Calculated properties

Calculations on MoWN2 (space group P-6m2) (ordered P-6m2 structure with 62% unlike-atom pairs) with DFT-PBEsol (remark: doubtful: it includes the strain energy of another functional's geometry) yield an E − E(P-6m2 order, 25% unlike pairs) of 1.995 meV/atom.